First-principles data

Ca$_3$Pt$_3$Tl$_2$Pb (space group Amm2); r2SCAN meta-GGA; bare Drude plasma energy: 3.79 eV; minimum unscreened plasma energy over polarizations: 3.67 eV; lowest-energy plasmon: 10.81 eV; plasmonic FOM (−Re ε/Im ε) at 633 nm: 0.33; α$_s$ (opaque sample): 40 %; luminous transmittance T$_{lum}$ for a 10 nm thin film: 28 %
RbCl$_4$F (space group C2/c); r2SCAN+rVV10 shifted to the HSE06 gap; refractive index n (λ → ∞): 1.80; high-frequency relative permittivity: 3.22; index of refraction at 589 nm: 1.85; optical birefringence (λ → ∞): 0.460; 589 nm birefringence: 0.531; Abbe no.: 19